When rhombohedral Rb$_{3}$Al$_{2}$GaBi$_{3}$H$_{3}$ (space group R3, #146) is calculated with GW (G0W0@r²SCAN), the computed energy band gap is 1.05 eV.